At the HSE06 on r2SCAN geometries level, BAs (F-43m) at 3.12% Te occupancy of the As site (1.1×10²¹ Te atoms per cm³) (periodically repeated neutral dopants, lattice constants fixed at the undoped r2SCAN values, no SOC) (remark: this method missed its lab check) shows an optical effective mass (undoped host with as many electrons in rigid bands) of 0.368 m_e and a unscreened plasma energy (undoped host with as many electrons in rigid bands) of 2.07 eV.

At the DD-PBE0 on HSE06 geometries level, a Ge–Zn defect pair (Ge$_\text{Ga}$–Zn$_\text{Ga}$) in monoclinic gallium(III) oxide (charge +1, spin 1/2, on the Ga site with 4 O at a mean 1.84 Å and the Ga site with 4 O at a mean 1.84 Å, about C1 symmetry, nucleus: Ga with 4 O at 1.81 to 1.91 Å, 1.91 Å from the atom with the most spin) (remark: the isotropic part lacks core polarization) shows an isotropic ⁶⁹Ga hyperfine coupling a of -65.7 MHz and an axial ⁶⁹Ga hyperfine coupling b (A∥ = a + 2b) of -0.97 MHz.

At the TASK on r2SCAN+rVV10 geometries level, a Pca2_1 Hf$_{0.5}$Zr$_{0.5}$O$_2$(001) ferroelectric capacitor with Si-terminated CoSi$_2$(001) electrodes under short-circuit boundary conditions (ordered-alloy film of 8 cation layers, fluorite-structure CoSi$_2$ strained to the film lattice, monodomain with sharp interfaces, polarization relative to the cubic fluorite phase) (remark: not checked against measurements; the electrode is strained by up to 5.1%) shows an out-of-plane electric field in the film (negative if it opposes the polarization) of 0.0 MV/cm.

According to DD-r2SCAN, an Al–B defect pair (Al$_\text{Si}$–B$_\text{C}$) in β-silicon carbide (lowest formation energy configuration for each q) (remark: not checked against measurements) has a relaxation volume (charge -1, Fermi level at the valence band top) of 8.5 Å³, a relaxation volume (charge -1, Fermi level at the conduction band bottom) of 8.8 Å³, a slope of the formation energy with tensile biaxial strain in the (001) plane (charge -1, Fermi level at the valence band top) of -168 meV/%, a slope of the formation energy with tensile strain under uniaxial stress along [110] (charge -1, Fermi level at the valence band top, minimum over orientations) of -118 meV/% and a slope of the formation energy with tensile strain under uniaxial stress along [110] (charge -1, Fermi level at the valence band top, maximum over orientations) of -61 meV/%.

According to r2SCAN on r2SCAN+rVV10 geometries, an N atom (in C2H7NSSb; bonded to 2 C and Sb; accepting an H bond from O) of the adsorbed product of the step O-Sb(NMe2)2* + H2S → O-Sb(NMe2)(SH)* + HNMe2 (earlier: Sb(NMe2)3 binds at O-H and loses NMe2 as HNMe2) on α-cristobalite SiO2(101) with 4.9 single silanols per nm² (coverage 0.61 per nm²) (remark: the product may have lower forms; less sure, as electrons probably drifted into a level that the hole pulls down) has a Bader charge of N (with the core hole, counting its charge) of -1.18 e and an adsorbate's gain of Bader electrons with the core hole (which overstates the charge transfer) of 0.14.

According to r2SCAN, a vacancy–vacancy defect pair (V$_\text{Zn}$–V$_\text{Zn}$) in zinc selenide (charge state -2) has a Bader charge of Se (one atom 4.2 Å from the defect's centre) of -0.81 e, a Bader charge of Zn (mean over 2 atoms 4.4 Å from the defect's centre) of 0.78 e, a Bader charge of Zn (mean over 2 atoms 5.1 Å from the defect's centre) of 0.79 e, a Bader charge of Zn (mean over 2 atoms 5.2 Å from the defect's centre) of 0.78 e, a Bader charge of Zn (one atom 5.9 Å from the defect's centre) of 0.79 e and a Bader charge of Zn (one atom 6.3 Å from the defect's centre) of 0.77 e.

At the PBE0-D3(BJ)/SMD//B3LYP-D4 level, the hydrolysis of the Si-P bond of Si(OH)$_3$-PH$_2$ (a cluster model of phosphorus-doped silicon) in aqueous solution (associative pathway in pure water, 3 extra explicit H2O) (remark: this method missed its lab check) shows a Gibbs energy of the product complex relative to the separated reactants (25 °C) of -62.7 kJ/mol.

According to r2SCAN, MgZnO$_2$ (Pmc21) with 12.5% of the Zn sites occupied by Sn (2.6×10²¹ cm⁻³) (periodically doped ordered alloy, neutral impurities, r2SCAN cell parameters from before doping, excluding SOC) (remark: not checked against measurements; the host is distorted throughout the cell; the conduction band edge is ill-defined) has a shift on doping of the lowest level into which the conduction band edge splits of -1.655 eV, a spectral weight of the lowest level into which the conduction band edge splits of 44 %, a shift on doping of the second-lowest level into which the conduction band edge splits of 1.088 eV and a spectral weight of the second-lowest level into which the conduction band edge splits of 48 %.

According to scalar-relativistic r2SCAN, a free pair of neutral rhenium and osmium atoms (for the lowest-energy unrestricted determinant found) has a net number of unpaired spins (1 Å apart) of 3, a net number of unpaired spins (1.1 Å apart) of 3, a net number of unpaired spins (1.2 Å apart) of 3, a net number of unpaired spins (1.3 Å apart) of 3, a net number of unpaired spins (1.4 Å apart) of 3 and a net number of unpaired spins (1.5 Å apart) of 3.

According to RPBE//rev-vdW-DF2, atomic H on Me-amd/Ir(111) (2.5 Me-amd per nm²) (1.61 nm² cell, Me-amd: N,N'-dimethylacetamidinate) (remark: the same calculation in rev-vdW-DF2 missed its lab check on clean surfaces; the clean surface's cell may differ in width) has a change in adsorption energy from the clean surface (positive if weaker) of 0.09 eV.

At the HSE06 ΔSCF on r2SCAN geometries level, a Ta–vacancy defect pair (Ta$_\text{Hf}$–V$_\text{Zr}$) in HZO (space group No. 7) (polar orthorhombic phase, Hf and Zr in alternate (001) planes, charge -1, atom: Zr with 6 O at 2.00 to 2.27 Å, 3.8 Å from the defect) (remark: such values missed their lab check, which had only other elements) shows a core-level Zr 3d binding-energy shift (relative to the perfect crystal) of -0.03 eV.

At the r2SCAN level, copper on the gallium sublattice at the Sb-core 90° Shockley partial dislocation in gallium antimonide (space group No. 216) (Burgers vector 1/6⟨112⟩, line along ⟨110⟩, glide plane (111), core structure: glide set, with the double-period reconstruction, one defect per 17.3 Å of line) (remark: this method missed its lab check in Si; includes the potential of a charged line, which depends on the cell) shows a binding energy to the dislocation (positive if they attract, charge -2) of 0.82 eV.

At the PBE0-D3(BJ) on r2SCAN+rVV10 geometries level, the reaction Ge-Ge + NH3 → Ge-NH2 + H-Ge of one molecule with one Ge-Ge bond in amorphous GeSe (at one 2.47 Å bond picked as typical, with the attacked Ge bonded to 2 Se and 2 Ge, and the leaving Ge to 2 Se and 2 Ge at angles of 91°, 102° and 151° to the bond) (remark: the same calculation in r2SCAN+rVV10 missed its lab check on reaction energies; a learned potential made the glass) shows a reaction energy (from the free gas and the empty glass, negative if favourable) of 1.75 eV.

At the BEEF-vdW on rescaled rev-vdW-DF2 geometries level, substitutional Nb at a site 3.1 Å below the W(100) surface (remark: the same calculation in rev-vdW-DF2 missed its lab check on pure metals) shows a substitution energy (Nb taken from solid Nb, W returned to solid W) of -0.31 eV and a segregation energy (from the like site 4.6 Å deep, negative if this site is favored) of -0.13 eV.

According to r2SCAN, substitutional Ru on the Al site (Ru$_\text{Al}$) in luzonite Ga$_3$AlAs$_4$ (space group No. 215) (alloy with ordered site occupancies) (remark: this charge state isn't settled) has a distance from the Ru atom to its nearest neighbour, As (charge -1) of 2.40 Å and a displacement of the Ru atom from the lattice site (charge -1) of 0.00 Å.

At the rev-vdW-DF2//r2SCAN+rVV10 level, the reaction AlCl3 → AlCl2* + Cl* (dissociative adsorption) on bare ($\bar{1}$11) surface of monoclinic HfO$_2$ (1.31 nm² surface cell) (remark: r2SCAN+rVV10 missed its lab check on barriers; a higher saddle may lie on the way; the saddle covers only a later part of the step; the saddle covers only part of the step) shows a reverse barrier of 0.40 eV.

According to optB86b-vdW on r2SCAN geometries, substitutional Na on the Ru site (Na$_\text{Ru}$) in RuTi (space group No. 221) (remark: not checked against measurements) has a solution energy (against bulk Na and bulk Ru) of 4.02 eV.

At the collision-limit rate theory on ωB97M-V//ωB97X-D3(BJ) level, the protolysis reaction GaF$_3$(g) + CH$_3$CH(CH$_3$)OH(g) → Ga(CH$_3$CH(CH$_3$)O)F$_2$(g) + HF(g) (remark: this method missed its lab check on rates; no saddle was found, and the real rate may be far lower; the pair may be trapped as a complex) shows a log10 of an upper bound on the reaction probability per collision (100 °C, high-pressure limit) of -2.9, a log10 of an upper bound on the reaction probability per collision (200 °C, high-pressure limit) of -2.6, a log10 of an upper bound on the reaction probability per collision (300 °C, high-pressure limit) of -2.4 and a log10 of an upper bound on the reaction probability per collision (400 °C, high-pressure limit) of -2.3.

At the optB86b-vdW on r2SCAN geometries level, Na diffusion via vacancies in rhodium aluminide (space group No. 221) (Rh sublattice, paired with V_Rh, rich limits at the elemental references or the onset of spontaneous vacancy formation, other compounds not considered) (remark: the same calculation in r2SCAN missed its lab check; an upper bound; diffusion in real samples may be far faster) shows an activation energy of diffusion with equilibrium vacancies (Rh-rich) of 4.93 eV and an activation energy of diffusion with equilibrium vacancies (Al-rich) of 3.20 eV.

According to PBE0-D3(BJ)/SMD//B3LYP-D4, aqueous Ge-Si scission with HF as the etching species (GeH$_2$(SiH$_3$)-SiH$_3$ cluster for SiGe) (1 M etchant, +4 explicit H2O, direct reaction, no adduct formed) (remark: this method missed its lab check; ωB97M-V's barriers for Ge and SiGe are far above those from measured etch rates) has a Gibbs energy barrier at 25 °C (largest rise from the reactants or any minimum reached first) of 173.2 kJ/mol and a log10 of the Eyring rate per bond in s⁻¹ (25 °C, 1 mol/L of etchant) of -17.5.

At the r2SCAN+rVV10 level, rutile TiO2 with 1 Gd for Ti and 1 interstitial H in 16 formula units (lowest arrangement found, stress-free, space group P1, the ideal rutile cell's axes a ≤ b) (remark: not checked against measurements; the rutile cell can't hold a distortion that may lower it; the cell is polar, so this may be a frozen ferroelectric's response; undoped rutile TiO2 comes out much too soft; includes local shifts around the defects) shows an ionic polarization from formal charges of 8.9 μC/cm².

At the LAK on r2SCAN geometries level, an amorphous mixed oxide of indium, gallium and zinc in the atomic proportions 2:1:1 (defectless) (remark: such values missed their lab check; a learned potential made the glass) shows a mean size of the quadrupole coupling C_Q of ⁶⁷Zn (highest of 8 quenched samples) of 26.3 MHz, a scatter (1σ) of the mean size of the quadrupole coupling C_Q of ⁶⁷Zn (over 8 quenched samples) of 2.2 MHz, a mean size of the quadrupole coupling C_Q of ⁷¹Ga (mean over 8 quenched samples) of 16.2 MHz, a mean size of the quadrupole coupling C_Q of ⁷¹Ga (lowest of 8 quenched samples) of 14.0 MHz, a mean size of the quadrupole coupling C_Q of ⁷¹Ga (highest of 8 quenched samples) of 17.6 MHz and a scatter (1σ) of the mean size of the quadrupole coupling C_Q of ⁷¹Ga (over 8 quenched samples) of 1.2 MHz.

At the optB88-vdW//rev-vdW-DF2 level, the reaction Mo(NH2)(PF3)3* → Mo(PF3)3* + NH2* on Mo/N-terminated β-Mo2N(001) (remark: this method puts whole depositions too far uphill) shows a reaction energy (each species adsorbed separately) of 0.63 eV.

According to HSE06, a Li–Li defect pair (Li$_\text{Ga}$–Li$_\text{i}$) in gallium nitride (charge +1, spin 1, about Cs symmetry, nucleus: Li with 3 N at 1.96 to 2.04 Å, 1 Li at 2.09 Å and 4 Ga at 2.43 to 2.63 Å, part of the defect, 1.96 Å from the atom with the most spin) has an isotropic ⁷Li hyperfine coupling a of 5.11 MHz, an axial ⁷Li hyperfine coupling b (A∥ = a + 2b) of 2.03 MHz, a quadrupole coupling eQVzz/h of ⁷Li of -0.27 MHz, a field-gradient asymmetry η of 0.19, a net spin on the atom (in its Voronoi cell) of 0.031 electrons and a net s spin on the atom (in its PAW sphere) of 0.001 electrons.